DFT results

HSE06 gives Sb₂NaTe₄ [P3m1] (remark: doubtful: it includes the strain energy of another functional's geometry) a formation energy of -0.1 eV/atom.
MACE-MPA-0 (machine-learned potential) gives MgAg₂GeSe₄ [Aem2] a formation energy of -0.4 eV/atom.
vdW-DF2 predicts that CuAgSn [R3̄m] (remark: doubtful: it includes the strain energy of another functional's geometry) has a formation energy of 0.3 eV/atom.
SevenNet-0 (machine-learned potential) gives Hf4CdC2As [P-6m2] a formation energy of -0.8 eV/atom.
LDA gives Ba₃Zn₄Ge₂ [C2/m] (remark: doubtful: it includes the strain energy of another functional's geometry) a formation energy of -0.3 eV/atom.
PBEsol gives Mn₂Co₅Si [Pbam] (remark: doubtful: it relaxed to a cell whose proportions differ from the given one's by over 8%) a formation energy of -0.2 eV/atom.
r2SCAN predicts that Sr2CoZnO2Te2 [P3m1] has a formation energy of -1.7 eV/atom.
r2SCAN gives Fe₅Ge [P3̄m1] a formation energy of -0.1 eV/atom.
r2SCAN+rVV10 predicts that Ni2Ag2In5Bi [P3m1] has a formation energy of 0.0 eV/atom.
PBEsol gives CdZn₂S₃ [P3m1] a formation energy of -0.7 eV/atom.
rev-vdW-DF2 gives HfZrS₃Se [Pm] a formation energy of -1.6 eV/atom.
PET-OMat-S (machine-learned potential) gives Ru4CuPt3Al8 [I4/mmm] a formation energy of -0.8 eV/atom.
SOGGA11 predicts that YPd₂Ge₂ [P4/nmm] has a formation energy of -0.9 eV/atom.
PET-OMat-S (machine-learned potential) predicts that RhCo₅ [P6̄2m] has a formation energy of 0.0 eV/atom.
HSE06 predicts that LiCd₂InTe₄ [I4̄2m] (remark: doubtful: it includes the strain energy of another functional's geometry) has a formation energy of -0.7 eV/atom.
r2SCAN gives ScMnSn [Pnma] (remark: doubtful: it includes the strain energy of another functional's geometry) a formation energy of -0.4 eV/atom.
PBEsol predicts that Pt2SiSn [Fdd2] has a formation energy of -0.6 eV/atom.
SevenNet-0 (machine-learned potential) predicts that ScPtAg₂ [P4/mmm] has a formation energy of -0.6 eV/atom.
HSE06 gives bromide of Millon's base (Hg₂NBr) a formation energy of 0.1 eV/atom. As measured, Hg2NBr (phase not stated) has a formation enthalpy of 15 kcal/mol.
WC predicts that TaFeAs [P6̄2m] (remark: doubtful: it includes the strain energy of another functional's geometry) has a formation energy of -0.4 eV/atom.
vdW-DF2 gives InAlPAs [Cm] (remark: doubtful: it includes the strain energy of another functional's geometry) a formation energy of -0.4 eV/atom.
PBEsol gives MgNi₂Al [P4/mmm] a formation energy of -0.4 eV/atom.
r2SCAN gives Na₂MgHgF₆ [R3] (R3-ordered, unlike-pair fraction 50%) a formation energy of -2.8 eV/atom.
HSE06 gives La₈Al₂Sb₂SeS₃ [C2/m] a formation energy of -1.5 eV/atom.
r2SCAN predicts that PbZn2Se2Te [P3m1] has a formation energy of -0.6 eV/atom.
PBEsol gives LiAlSiS₄ [I4̄] a formation energy of -1.0 eV/atom.
LDA predicts that La₂NiSb [Pnma] (remark: doubtful: it includes the strain energy of another functional's geometry) has a formation energy of -0.8 eV/atom.
SevenNet-l3i5 (machine-learned potential) gives Hf₆NiBi₂ [P6̄2m] a formation energy of -0.3 eV/atom.
HSE06 gives CaCuCl₄ [I4/mcm] a formation energy of -1.6 eV/atom.
HSE06 gives Zr3Fe2Ni [I4/mmm] (remark: doubtful) a formation energy of -0.1 eV/atom.
r2SCAN+rVV10 predicts that PtTaF₆ [C2/m] has a formation energy of -2.5 eV/atom.
r2SCAN predicts that SrZnS₂O₈ [P3̄] has a formation energy of -2.0 eV/atom.